First-principles data

Formula  Symmetry  Theory  Average distance from the V site to its 6 nearest neighbors [Å]
Li5VO5  C2/m  HSE06  1.874